HSE06 hybrid DFT gives Pt$_{2}$Al in Cmc2$_{1}$ a calculated bandgap of 0.00 eV.
r2SCAN meta-GGA gives ScGaN$_{2}$ in P3m1 (under uniaxial strain of -4.5% in the [1$\bar{1}$00] direction) a calculated bandgap of 2.58 eV.